optB86b-vdW on r2SCAN geometries gives Cd diffusion via vacancies in RuAl (Pm-3m) (on Al's site, paired with a vacancy of Al) (remark: not checked against measurements; a structure wasn't relaxed in its final electronic state; the vacancy wasn't relaxed in its final electronic state; in the lowest pair an atom of Ru has filled the Al vacancy and left its own site empty) a solute–vacancy binding energy (positive = attractive) of 0.54 eV.